According to rev-vdW-DF2 on r2SCAN+rVV10 geometries, one CO2 molecule on free-standing monolayer h-BN with a six-atom hole (one ring) whose 6 rim atoms each carry one H (remark: r2SCAN+rVV10 missed its lab check on the few such cases measured; the molecule can also react with the sheet) has an adsorption energy (in its physisorption well, negative if bound) of -0.165 eV. At the HSE06-D3//r2SCAN+rVV10 level, AlMe3 adsorbed on α-cristobalite SiO2(101) with 4.9 single silanols per nm² (molecularly adsorbed at 0.61 per nm²) (remark: the same calculation in r2SCAN+rVV10 missed its lab check) shows an adsorption energy (against half a free Al2Me6 molecule) of -0.63 eV. According to rev-vdW-DF2//r2SCAN+rVV10, the reaction GaCl(g) → GaCl* (adsorption of a growth species) on bare Si(001)-2×1 surface (periodic surface cell, 2.36 nm²) (remark: not checked against measurements) has an adsorption energy (negative if bound) of -1.33 eV. According to r2SCAN+rVV10, AlMe3 adsorbed on hydroxylated tetragonal SrTiO3(001), SrO-ended, with 3.3 OH that bridge two Sr and 3.3 lattice OH per nm² (molecularly adsorbed at 0.83 per nm²) (remark: not checked against measurements; the real surface's reconstruction is left out; the surface is metastable, as it has a lower form; a bond of the surface opens) has an adsorption energy (against half a free Al2Me6 molecule) of -2.07 eV. According to rev-vdW-DF2, AlMe2Cl adsorbed on Ru(0001), with a full layer of H in fcc hollows (molecularly adsorbed at 0.99 per nm²) (remark: not checked against measurements) has an adsorption energy (against half a free [AlMe2Cl]2 molecule) of 0.14 eV. At the r2SCAN+rVV10 level, AlMe2Cl adsorbed on hydroxylated monoclinic HfO2(001), with 7.6 bridging OH per nm² (molecularly adsorbed at 0.95 per nm²) (remark: not checked against measurements) shows an adsorption energy (against half a free [AlMe2Cl]2 molecule) of -1.56 eV. According to r2SCAN+rVV10, adsorbed BH3 on hydroxylated alpha-Al2O3(0001), 15.3 bridging OH/nm² (molecularly adsorbed at 0.73 per nm²) (remark: not checked against measurements) has an adsorption energy (against half a free B2H6 molecule) of -0.62 eV. According to rev-vdW-DF2//r2SCAN+rVV10, the reaction P2(g) → P2* (adsorption of a growth species) on bare Ge(001)-2×1 surface (periodic surface cell, 2.56 nm²) (remark: not checked against measurements) has an adsorption energy (negative if bound) of -2.00 eV. According to HSE06-D3//r2SCAN+rVV10, AlCl3 adsorbed on an amorphous Si2N2O surface terminated with 1.7 NH2, 3.4 OH and 3.4 NH groups per nm² (molecularly adsorbed at 0.85 per nm²) (remark: not checked against measurements; one small patch, and a learned potential made the glass; the surface is metastable, as it has a lower form; a bond of the surface opens) has an adsorption energy (against half a free Al2Cl6 molecule) of -1.67 eV. At the RPBE//r2SCAN+rVV10 level, the reaction InCH3(g) → InCH3* (adsorption of a growth species) on bare AlN(10-10) (periodic surface cell, 1.23 nm²) (remark: not checked against measurements) shows an adsorption energy (negative if bound) of -1.37 eV. At the BEEF-vdW on rescaled rev-vdW-DF2 geometries level, S/Mo(110) (sulfur in the energetically favored site, area density 1.8 nm⁻²) (remark: the same calculation in rev-vdW-DF2 missed its lab check on pure metals) shows an adsorption energy (S taken from gaseous H2S minus H2, negative if exothermic) of -2.92 eV. At the rev-vdW-DF2 on r2SCAN+rVV10 geometries level, one H2S molecule on freestanding N-doped porous graphene (pore of one missing six-atom ring, 6 substitutional N atoms at the rim) (remark: r2SCAN+rVV10 missed its lab check on the few such cases measured; the molecule can also react with the sheet) shows an adsorption energy (in its physisorption well on the way in, negative if bound) of -0.460 eV and an adsorption energy (in its physisorption well on the way out, negative if bound) of -0.400 eV. At the rev-vdW-DF2//r2SCAN+rVV10 level, (CH3)2AlCl adsorbed on unterminated NiO(100) (molecularly adsorbed at 0.73 per nm²) (remark: not checked against measurements; no Hubbard U) shows an adsorption energy (against half a free [AlMe2Cl]2 molecule) of -1.57 eV. At the RPBE//r2SCAN+rVV10 level, the reaction AlCH3(g) → AlCH3* (adsorption of a growth species) on clean GaN(11-20) (1.14 nm² cell) (remark: not checked against measurements) shows an adsorption energy (negative if bound) of -1.86 eV. According to RPBE-D3//r2SCAN+rVV10, AlMe2Cl adsorbed on amorphous Si3N4 with 4.3 NH2 and 4.3 NH per nm² (molecularly adsorbed at 0.86 per nm²) (remark: not checked against measurements; one small patch, and a learned potential made the glass; the surface is metastable, as it has a lower form) has an adsorption energy (against half a free [AlMe2Cl]2 molecule) of -1.23 eV. According to ωB97M-V//r2SCAN+rVV10, AlCl3 adsorbed at the bare (001) facet of anatase-phase TiO2 (molecularly adsorbed at 0.78 per nm²) (remark: not checked against measurements; partly dissociated, with a bond stretched by over 18%; the real surface's reconstruction is left out; a bond of the surface opens) has an adsorption energy (against half a free Al2Cl6 molecule) of -3.75 eV. According to r2SCAN+rVV10, AlMe2Cl adsorbed on a free monolayer of MoS2 (molecularly adsorbed at 0.72 per nm²) (remark: not checked against measurements) has an adsorption energy (against half a free [AlMe2Cl]2 molecule) of 0.15 eV. According to r2SCAN+rVV10, AlMe3 adsorbed on bare TiN(111), ending in Ti (coverage 1.08 per nm², intact) (remark: this method missed its lab check; the program warned about an electronic state; the slab's magnetism is unchecked; the slab's magnetism is probably much exaggerated; at best metastable, as a reacted form is lower in r2SCAN+rVV10) has an adsorption energy (against half a free Al2Me6 molecule) of -2.45 eV. According to r2SCAN+rVV10, the reaction GaCH3(g) → GaCH3* (adsorption of a growth species) on adsorbate-free c(4×4)β GaAs(001) (periodic surface cell, 1.28 nm²) (remark: not checked against measurements; includes a rearrangement of the surface) has an adsorption energy (negative if bound) of -2.13 eV. According to BEEF-vdW on rescaled rev-vdW-DF2 geometries, atomic P on the Cu(110) surface (1.8 P atoms/nm², most stable site) (remark: the same calculation in rev-vdW-DF2 missed its lab check on pure metals) has an adsorption energy (P taken from gaseous PH3 minus 3/2 H2, negative if exothermic) of -1.00 eV. At the RPBE on rescaled rev-vdW-DF2 geometries level, Si/Rh(100) (silicon in the energetically favored site, area density 1.7 nm⁻²) (remark: the same calculation in rev-vdW-DF2 missed its lab check on pure metals) shows an adsorption energy (Si taken from solid Si, negative if exothermic) of -1.88 eV. At the rev-vdW-DF2//r2SCAN+rVV10 level, the reaction GaCH3(g) → GaCH3* (adsorption of a growth species) on clean InP(001)-2×4 with mixed dimers (2.77 nm² cell) (remark: not checked against measurements; a bond of the slab itself opens) shows an adsorption energy (negative if bound) of -1.48 eV. At the rev-vdW-DF2 level, the surface-bound F atom on a slab of NiSi(111) with Ni and Si in the top layer (axes b < a < c, 1.3 F atoms/nm², most stable site) (remark: this method missed its lab check on pure metals) shows an adsorption energy (F taken from gaseous HF minus ½ H2, negative if exothermic) of -1.80 eV. According to vdW-DF2, BH3 on Ir(111) precovered with 0.25 ML O in fcc sites, (2×2) cell (molecularly adsorbed at 0.98 per nm²) (remark: not checked against measurements; at best metastable, as a reacted form is lower in r2SCAN+rVV10) has an adsorption energy (against half a free B2H6 molecule) of 0.17 eV. According to HSE06-D3//r2SCAN+rVV10, AlCl3 over fluorinated rutile SnO2(110) bearing F at 4.7 nm⁻² in terminal and 4.7 nm⁻² in bridging sites (molecularly adsorbed at 0.78 per nm²) (remark: not checked against measurements; the gap nearly closes, so it's sensitive to the cell and method; depends on the slab's thickness; at best metastable, as a reacted form is lower in r2SCAN+rVV10) has an adsorption energy (against half a free Al2Cl6 molecule) of -0.61 eV. At the HSE06-D3(BJ) on r2SCAN+rVV10 geometries level, atomic Kr (one atom) on free-standing graphene with a single-ring hexavacancy lined by 6 N atoms in place of its rim carbons (remark: r2SCAN+rVV10 missed its lab check on the few such cases measured) shows an adsorption energy (in its physisorption well, negative if bound) of -0.195 eV. At the r2SCAN+rVV10 on rescaled rev-vdW-DF2 geometries level, the surface-bound P atom on a slab of IrAl(110) with Al and Ir in the top layer (phosphorus in the energetically favored site, area density 2.0 nm⁻²) (remark: the same calculation in rev-vdW-DF2 missed its lab check on pure metals) shows an adsorption energy (P taken from gaseous PH3 minus 3/2 H2, negative if exothermic) of -1.09 eV. At the r2SCAN+rVV10 level, the AlCl3 + clean bixbyite Y2O3(111) system (molecularly adsorbed at 0.52 per nm²) (remark: not checked against measurements; at best metastable, as a reacted form is lower in r2SCAN+rVV10) shows an adsorption energy (against half a free Al2Cl6 molecule) of -3.38 eV. At the rev-vdW-DF2//r2SCAN+rVV10 level, AlMe2Cl adsorbed on hydroxylated monoclinic ZrO2(-111), with 2.3 terminal OH, 2.3 bridging OH and 2.3 H2O per nm² (molecularly adsorbed at 0.75 per nm²) (remark: not checked against measurements; a bond of the surface opens) shows an adsorption energy (against half a free [AlMe2Cl]2 molecule) of -1.30 eV. According to vdW-DF2, adsorbed AlCl3 on clean NiAl(110) (molecularly adsorbed at 1.08 per nm²) (remark: the same calculation in r2SCAN+rVV10 missed its lab check) has an adsorption energy (against half a free Al2Cl6 molecule) of -0.52 eV. According to HSE06-D3(BJ) on r2SCAN+rVV10 geometries, a single Ar atom on freestanding 1L h-BN with one V_B defect (remark: r2SCAN+rVV10 missed its lab check on the few such cases measured) has an adsorption energy (in its physisorption well, negative if bound) of -0.090 eV.